Simulation summary

AlAs (F-43m) with 6.25% of the Al atoms replaced by Cd (1.4×10²¹ cm⁻³), without spin-orbit coupling, periodic arrangement of neutral dopant atoms, undoped bulk r2SCAN cell dimensions by r2SCAN (remark: not checked against measurements) -> impurity potential seen by holes 0.18 eV from E_V at a crystal momentum transfer of 0.78 Å⁻¹ (rms matrix element × V_cell) 110 eV Å³
InAlP2 in the P-4m2 structure with 3.12% substitution of Al by Be (3.4×10²⁰ cm⁻³), ordered alloy, neutral dopants in a periodic supercell, undoped r2SCAN lattice parameters, without SOC by TASK on r2SCAN geometries (remark: not checked against measurements) -> impurity potential seen by holes 0.17 eV from E_V at a crystal momentum transfer of 0.48 Å⁻¹ (rms matrix element × V_cell) 110 eV Å³
AlP (F-43m) with 6.25% of the Al atoms replaced by Cd (1.5×10²¹ cm⁻³), without spin-orbit coupling, periodic arrangement of neutral dopant atoms, undoped bulk r2SCAN cell dimensions by r2SCAN (remark: not checked against measurements) -> impurity potential seen by holes 0.16 eV from E_V at a crystal momentum transfer of 0.81 Å⁻¹ (rms matrix element × V_cell) 110 eV Å³
Ge-substituted AlAs (F-43m, 3.12% Ge occupancy on the As site, 6.8×10²⁰ cm⁻³), without spin-orbit coupling, periodic arrangement of neutral dopant atoms, undoped bulk r2SCAN cell dimensions by TASK on r2SCAN geometries (remark: not checked against measurements) -> impurity potential seen by holes 0.17 eV from E_V at a crystal momentum transfer of 0.55 Å⁻¹ (rms matrix element × V_cell) 130 eV Å³
Si-substituted InSb (F-43m, 1.56% Si occupancy on the Sb site, 2.3×10²⁰ cm⁻³), periodic dopant array, charge state q = 0, cell fixed to the undoped r2SCAN+rVV10 lattice, no SOC by r2SCAN (remark: not checked against measurements) -> impurity potential seen by holes 0.18 eV from E_V at a crystal momentum transfer of 0.42 Å⁻¹ (rms matrix element × V_cell) 36 eV Å³
Ge (Fd-3m) with Zn on 0.781% of the Ge sites (3.4×10²⁰ cm⁻³), periodic array of neutral dopants, at the undoped r2SCAN lattice, no spin-orbit coupling, conduction band edge taken at L by r2SCAN (remark: not checked against measurements) -> impurity potential seen by holes 0.28 eV from E_V at a crystal momentum transfer of 0.48 Å⁻¹ (rms matrix element × V_cell) 110 eV Å³
SiC (polytype 4H, P63mc) with 7.6×10²⁰ cm⁻³ of Tl impurities at 1.56% occupancy of the C sublattice, periodically repeated neutral dopants, h site coordinated by 4 Si, r2SCAN lattice constants of the pristine host, site symmetry 3m, no SOC by LAK on r2SCAN geometries (remark: not checked against measurements; another form is close in energy, and other methods may prefer it) -> impurity potential seen by holes 0.14 eV from E_V at a crystal momentum transfer of 0.59 Å⁻¹ (rms matrix element × V_cell) 110 eV Å³
Mg-substituted 4H-SiC (P63mc, 6.25% of C atoms replaced, dopant density 3.0×10²¹ cm⁻³), periodic array of neutral dopants, site beside 4 Si (quasi-cubic), at the undoped r2SCAN lattice, site symmetry 1, no spin-orbit coupling by r2SCAN (remark: not checked against measurements; the structure may be peculiar to so small a cell; another form is close in energy, and other methods may prefer it) -> impurity potential seen by holes 0.60 eV from E_V at a crystal momentum transfer of 1.18 Å⁻¹ (rms matrix element × V_cell) 72 eV Å³